First-principles data

a free-standing (0001) film of 7 cation layers cut from α (corundum, R-3c) Al2O3, indexed on a 4.8 × 4.8 × 13.0 Å cell, 2×2 cell, bare, doped with 1 Ga for Al per 78 Å² cell, dopants in the outermost cation layer / r2SCAN on r2SCAN+rVV10 geometries (remark: the same calculation in r2SCAN+rVV10 missed its lab check) / segregation energy of Ga from the film's middle, negative if favorable: -0.549 eV per Ga
a free-standing (100) film of 6 cation layers cut from polar orthorhombic (Pca21) ZrO2, polar axis c, 1×2 cell, bare, doped with 2 Ga for Zr and 1 O vacancy per 51 Å² cell, dopants in the outermost cation layer / one-shot HSE06 on r2SCAN+rVV10 orbitals and geometries (remark: the same calculation in r2SCAN+rVV10 missed its lab check; the doped film is only metastable; the doped film is only metastable with the dopants in the middle) / segregation energy of Ga from the film's middle, negative if favorable: -1.148 eV per Ga
unsupported (101) nanosheet comprising 6 cationic layers of t-Hf0.5Zr0.5O2 (P42/nmc), indexed on a 3.6 × 3.6 × 5.2 Å cell, Hf and Zr in alternate planes, bare, doped with 2 Ga for Hf and 1 O vacancy per 45 Å² cell, dopants in the second cation layer / r2SCAN+rVV10 (remark: this method missed its lab check; the doped film is only metastable; the doped film is only metastable with the dopants in the middle) / segregation energy of Ga from the film's middle, negative if favorable: -0.364 eV per Ga